Simulation summary

| compound | system | theory | remark | result |
|---|---|---|---|---|
| amorphous InGaZnO4 of low density (5.53 g/cm³) | O atom (neighbours Ga at 1.83 Å (which has 4 O), Zn at 1.96 Å (4 O), In at 2.06 Å (5 O)), defect-free, quenched sample 4 | HSE06 ΔSCF on r2SCAN geometries | not checked against measurements; a learned potential made the glass | XPS chemical shift ΔEb of the O 1s level relative to its mean in the defect-free film -0.25 eV |
| hydroxylated α-cristobalite SiO₂(101) (single silanols, 4.9 OH/nm²) | surface O atom (bonded to Si, and to Hf of the adsorbate; 0.3 Å below the adsorbate-free surface's top heavy atom) beside the adsorbed product of the step O-Hf(NEt2)3* + H2O → O-Hf(NEt2)2(OH)* + HNEt2 (earlier: Hf(NEt2)4 binds at O-H and loses NEt2 as HNEt2), at a coverage of 0.61/nm² | r2SCAN ΔSCF on r2SCAN+rVV10 geometries | its lab check passed, but had no case like this; the product may have lower forms | O 1s core-level binding energy (CLBE, from the surface's pre-adsorption vacuum level, aligned to one measured peak) 536.39 eV; O 1s CLS relative to the substrate component -1.59 eV; O 1s BE shift from the substrate line (initial-state part only) -0.93 eV; O 1s XPS shift due to final-state effects, measured from the substrate's own peak -0.66 eV |
| BCl3 adsorbed on Si(111), with one CH3 on each top Si atom | coverage 0.87 per nm², intact | r2SCAN+rVV10 | - | net Bader charge of the adsorbate -0.01 e; change in vacuum level on adsorption 0.03 eV |